formula; symmetry; system; method; remark; result
PdSe2; Pa-3; -; RPBE; -; N(E) within ~0.4 eV of EF 0.593 states/eV per atom
alpha-silver(II) fluoride; -; +2% biaxial strain in the (001) plane; optB88-vdW; -; "N(E) within ~0.4 eV of EF 0.551 states/eV per atom; energy relative to the unstrained structure 1.506 meV atom⁻¹; avg. in-plane stress (+ = tension) 1.967 GPa"
MnFe2Ni9; Cmmm; -; revTPSS; -; "N(E) within ~0.4 eV of EF 0.691 states/eV per atom; near-EF spin polarization -42.23 %; maximum local spin moment 3.370 μB"
NbSi6C7; R3m; on the lattice of GeSi6C7; DFT-PBE; -; N(E) within ~0.4 eV of EF 0.167 states/eV per atom
TiTaSi4; Pm; -; DFT (LDA); -; "N(E) within ~0.4 eV of EF 0.400 states/eV per atom; ΔE relative to the P21/m ordered structure (67% unlike pairs) -1.109 meV atom⁻¹"
TiHfCN; Pm; -; DFT-r2SCAN; -; N(E) within ~0.4 eV of EF 0.288 states/eV per atom
V2WC3; P-62c; -; DFT-PBEsol; -; N(E) within ~0.4 eV of EF 0.756 states/eV per atom
B5AlN5P; P3m1; -; DFT (LDA); -; N(E) within ~0.4 eV of EF 0.041 states/eV per atom
Mo12Pt2AgAl; P2/m; -1% biaxial strain in the (010) plane; SCAN; -; "N(E) within ~0.4 eV of EF 0.748 states/eV per atom; energy relative to the unstrained structure 4.594 meV atom⁻¹; avg. in-plane stress (+ = tension) -5.460 GPa"
TaMo3S6Se2; Pm; +2% biaxial strain in the (001) plane; DFT-PBEsol; -; N(E) within ~0.4 eV of EF 0.245 states/eV per atom
Nb2MoRu9; P4/mmm; -; DFT-r2SCAN; -; N(E) within ~0.4 eV of EF 0.992 states/eV per atom
ZrSc5N6; C2/m; -; DFT-PBE; -; N(E) within ~0.4 eV of EF 0.127 states/eV per atom
InBiGaAlSb4; Aem2; -3% biaxial strain in the (100) plane; DFT (LDA); -; N(E) within ~0.4 eV of EF 0.280 states/eV per atom
Si2GeC; P1; -; revTPSS; -; N(E) within ~0.4 eV of EF 0.075 states/eV per atom
TaV5C4Si2; P-3m1; -; DFT (LDA); -; N(E) within ~0.4 eV of EF 0.646 states/eV per atom
Ta5NbN6; P-62m; -; DFT-r2SCAN; -; N(E) within ~0.4 eV of EF 0.097 states/eV per atom
Cu3In5Sn3Sb; Amm2; +1.6% uniaxial strain along [010], other dimensions held; revPBE+D3(BJ); -; N(E) within ~0.4 eV of EF 0.413 states/eV per atom
Sb3O7F; Cmmm; +2% biaxial strain in the (010) plane; DFT-PBE; -; "N(E) within ~0.4 eV of EF 0.113 states/eV per atom; avg. in-plane stress (+ = tension) 7.515 GPa"
In; Pm-3m; -; DFT-PBE; -; N(E) within ~0.4 eV of EF 0.555 states/eV per atom
Fe7Co5Ni2; Cmmm; +4.5% shear strain between [100] and [001]; DFT-PBE; -; "N(E) within ~0.4 eV of EF 0.937 states/eV per atom; near-EF spin polarization -67.07 %; maximum local spin moment 2.797 μB; energy relative to the unstrained structure 8.644 meV atom⁻¹; shear stress τ 5.340 GPa"
ZrSi7C4Ge4; P3m1; -; GFN1-xTB (tight binding); -; N(E) within ~0.4 eV of EF 0.415 states/eV per atom
CaCr4S8; R-3m; no spin; DFT-r2SCAN; doubtful; N(E) within ~0.4 eV of EF 0.907 states/eV per atom
Ta2Cr3NbC6; Pmmm; +1.5% uniaxial strain along [010]; DFT (LDA); -; "N(E) within ~0.4 eV of EF 0.692 states/eV per atom; near-EF spin polarization 34.76 %; maximum local spin moment 1.625 μB"
Nb3WO8; Cmmm; +1.5% biaxial strain in the (100) plane; SCAN; -; N(E) within ~0.4 eV of EF 0.412 states/eV per atom
WMoAl10; P312; at 4 GPa; DFT-r2SCAN; -; N(E) within ~0.4 eV of EF 0.162 states/eV per atom
Y2Bi2AsCl; P3m1; -; LDA+SOC; -; N(E) within ~0.4 eV of EF 0.725 states/eV per atom
Pt4Ni2CuAgAl8; Imm2; +3% biaxial strain in the (001) plane; DFT-PBEsol; -; N(E) within ~0.4 eV of EF 0.302 states/eV per atom
BiSbTe4; C2/m; -; DFT-PBEsol; -; N(E) within ~0.4 eV of EF 0.522 states/eV per atom
rhombohedral bismuth; -; -; PBEsol+D3(BJ); doubtful; N(E) within ~0.4 eV of EF 0.207 states/eV per atom
VCoSi; Amm2; +1.5% biaxial strain in the (001) plane; DFT-PBEsol; -; "N(E) within ~0.4 eV of EF 1.004 states/eV per atom; energy relative to the unstrained structure 7.201 meV atom⁻¹; avg. in-plane stress (+ = tension) 6.571 GPa"
MoCrBi4; C2; -; DFT-PBEsol; -; "N(E) within ~0.4 eV of EF 0.826 states/eV per atom; maximum local spin moment 3.044 μB"
Ti2RuAl3; I-4m2; +2.4% biaxial strain in the (001) plane; DFT (LDA); -; N(E) within ~0.4 eV of EF 0.584 states/eV per atom